First-principles data

crystal  space group  case  method  lowest optical phonon at the zone centre (negative if imaginary) [cm⁻¹]
C40 CrSi2  P6222, #180  -3% biaxial strain in the (0001) plane  hybrid DFT (HSE06)  226.6
ScInS3  P21/m  +1.5% uniaxial strain along [010]  HSE06+D3  28.35